r²SCAN gives Ti$_{2}$FeCu in P4/mmm (remark: metallic, and in good metals electrons carry most of the heat) a Pugh ratio (K/G) of 2.53, a compressional wave velocity of 5.72 km/s, a transverse elastic wave velocity v$_{t}$ of 2.91 km/s, a Debye velocity of 3.26 km/s, a Θ$_{D}$ of 404 K and an amorphous limit of the lattice thermal conductivity of 1.1 W/(m K). r²SCAN gives Sr$_{2}$Pd$_{3}$ZnGe$_{4}$ in P-4m2 a bulk modulus B$_{0}$ of 87 GPa. r²SCAN+rVV10 predicts that Ba$_{3}$Au$_{4}$Bi$_{2}$ in C2/m has an occupation n_5p per Ba atom of 6.0, a centroid of the occupied Ba 5p PDOS (E$_{F}$ = 0) of -13.60 eV, an occupation n_5d per Au atom of 9.8, a centroid of the occupied Au 5d PDOS (E$_{F}$ = 0) of -4.12 eV, an occupation n_6s per Bi atom of 1.8 and a centroid of the occupied Bi 6s PDOS (E$_{F}$ = 0) of -10.64 eV. r²SCAN predicts that Bi$_{2}$ScGaO$_{6}$ in P2$_{1}$/c has an n-type DOS effective mass of 0.81 m₀, an effective density of states in the conduction band at room temperature of 1.8e+19 cm^-3, an energy separation to the next conduction band of 0.12 eV, a m$_{h}$ of 1.6 m₀, a valence band DOS mass of 2.9 m₀ and an effective valence band density of states (300 K) of 1.3e+20 cm^-3. r²SCAN predicts that Ho$_{2}$NiGe$_{6}$ in Amm2 has a bulk modulus B$_{0}$ of 93 GPa. r²SCAN+rVV10 gives Sr$_{3}$CaY$_{3}$Te$_{8}$ in R-3m a Drude plasma energy ħΩ_p of 2.23 eV, a Fermi-surface rms average of v$_{F}$ of 5.26 ×10⁵ m/s, a bulk resistivity × electron mean free path of 52.3 ×10⁻¹⁶ Ω m², a smallest principal plasma frequency of 2.12 eV, a maximum plasma energy ħω_p of 2.29 eV and a best-axis ρλ of 50.5 ×10⁻¹⁶ Ω m². HSE gives Cs$_{2}$LiScCl$_{6}$ in Fm-3m a computed band-gap energy of 5.38 eV. r²SCAN gives Sc$_{2}$Ta$_{4}$Zn$_{3}$C$_{3}$ in C2/c a cell volume per atom of 14.9 Å³ per atom.